## CaMg3SiN4 [No. 88], (1 1 0)-oriented surface, Ca termination above Ca and N
r2SCAN results
calculated surface electronic gap: 0.97 eV

## Fr3Lu(PO4)2 [No. 164], oxygen monovacancy (V_O), defect at 2d (1/3, 2/3, 0.87), optimal synthesis conditions for its formation
r2SCAN with HSE06 band edges results
remark: further charges may be stable
formation energy in the +2 charge state with the Fermi level at the valence band maximum: -3.47 eV
formation energy in the +1 charge state with the Fermi level at the valence band maximum: -1.83 eV
formation energy in the 0 charge state with the Fermi level at the valence band maximum: 1.03 eV

## kappa-phase Zr9Mo4O3, (10-10)-oriented surface, 2 Zr termination above 4 O and, on the other side, 2 Zr termination above Zr4Mo
r2SCAN results
avg. surface energy γs: 1.75 J m-2
tensile surface stress averaged over both faces and all in-plane directions: 1.5 N/m

## Li4Ta3NbO12 [No. 146], tantalum-on-niobium antisite defect (Ta_Nb)
r2SCAN with HSE06 band edges results
remark: Its formation energy is below zero at every Fermi level, so either the crystal takes up this defect in bulk, or a competing phase that would limit it isn't listed
number of unpaired electrons (q = +3): 1
number of unpaired electrons (q = +2): 0.00
number of unpaired electrons (q = +1): 1
number of unpaired electrons (q = 0): 0.00

## zinc-blende GaAs [F-43m], O on As's site next to Sn on Ga's site
r2SCAN results
binding energy for (O_As–Sn_Ga)^•• from O_As^• + Sn_Ga^• (isolated defects minus complex): -0.29 eV

## Ca2Pt7AlP3 [I-4m2], (101) surface, ending in half a plane of Ca over Pt, Al, Pt, Ca and P
r2SCAN results
work function φ: 3.5 eV

## Sr6ScAl(BO3)6 [No. 148], strontium-site lanthanum (La_Sr), under the most favorable growth conditions for the defect
r2SCAN with HSE06 band edges results
remark: further charges may be stable
formation energy (EF = Eg/2): -0.37 eV

## hexagonal InGaO3 [No. 194], gallium interstitial (Ga_i)
r2SCAN with HSE06 band edges results
remark: further charges may be stable
emission FWHM at 300 K for hole capture in charge state +1: 0.48 eV